First-principles data

GeSi2P4 in I-42m by r²SCAN+rVV10 → volume 19 Å³/atom